DFT results

Q: What does r2SCAN+rVV10 give for a free-standing (111) slab of polar orthorhombic (Pca21) ZrO2 with 6 cation layers (polar axis c, 1 OH⁻ on the positive face and 1 H⁺ on the negative face, with 1 Sr for Zr and 1 O vacancy per 46 Å² cell, dopants in the outermost cation layer at the positive face) (remark: not checked against measurements; includes a lasting rearrangement of the host)?
A: The average effective coordination number of Sr is 6.6, the mean Sr–ligand bond length is 2.512 Å, the avg. Sr partial charge (Bader) is 1.63 e, the closest Sr-to-O-vacancy distance is 3.44 Å and the mean Δ(bond vector) far from dopants is 0.01 Å.